| compound | space group | system | functional | remark | result |
|---|---|---|---|---|---|
| SrCa$_3$Ge$_2$O$_8$ | Pm | - | r2SCAN0 | - | theoretical band gap 5.68 eV |
| W$_2$InSi$_3$ | P4mm | - | r2SCAN | - | density of states within about 0.2 eV of the Fermi level 0.367 states/eV per atom; Drude plasma energy (mean over directions) 2.945 eV; Drude plasma energy (in the basal plane) 3.566 eV; Drude plasma energy (along c) 0.766 eV; resistivity times mean free path, ρλ (mean over directions) 22.06 10⁻¹⁶ Ω m²; resistivity times mean free path, ρλ (in the basal plane) 15.07 10⁻¹⁶ Ω m² |
| Mg$_2$HgZn$_5$Se$_8$ | P3m1 | under uniaxial strain of +3% in the [11$\bar{2}$0] direction | r2SCAN | - | volume 24.6 Å³ per atom |
| LaNi$_4$Sn | Cmmm | - | WC | - | theoretical band gap 0.00 eV |
| Ga$_2$Te$_4$S | C2/m | - | r2SCAN+D3(BJ) | - | hole mass (harmonic mean over directions) 0.281 m_e; highest zone-centre vibration of the computed cell 258.9 cm⁻¹ |
| HfGe2 | Cmcm | -1% uniaxial strain along [001] | r2SCAN | without LO-TO splitting | highest zone-center phonon 243 cm⁻¹ |
| PtAl | Pmmn | - | PET-OMat-S (machine-learned potential) | - | lowest optical phonon at the zone centre (negative if imaginary) 49.12 cm⁻¹ |
| CdGa$_3$ | P4/mmm | - | LDA | - | volume 18.1 Å³ per atom |
| Ag$_2$GeTe$_2$S | Cmc2$_1$ | under 3 GPa | HSE06 | - | theoretical band gap 0.82 eV |
| IrPt | R$\bar{3}$m | cell parameters taken from IrRh | r2SCAN | - | mean distance to the nearest neighbour 2.700 Å; mean distance from the Pt site to its 12 nearest neighbours 2.702 Å |
| WPd$_3$In$_2$ | P4/mmm | - | PET-OMat-S (machine-learned potential) | without LO-TO splitting | highest zone-center phonon 167 cm⁻¹ |
| Tl$_3$TeBr | C2/m | - | HSE06 | - | volume 38.3 Å³ per atom |